crystal & functional & remark & bond dissociation energy D_0 [eV] \\
\hline
the gas-phase dissociation CrO2H(NMe2) → CrO2(NMe2) + H & ωB97M-V//ωB97X-D3(BJ) & not checked against measurements; unsure, as CCSD(T) disagrees; the double hybrid and the other functionals disagree & 2.24 \\
gas-phase dissociation LaCp2H → LaCpH + Cp & PBE0-D3(BJ)//ωB97X-D3(BJ) & not checked against measurements & 4.22 \\